Simulation summary

With r2SCAN meta-GGA, we obtain for Sr2Lu2Cu2Se3S3 (Cm) a shortest center-to-vertex distance in the Lu coordination polyhedron of 2.683 Å and a maximum distance from Lu to its first-shell neighbors of 3.337 Å.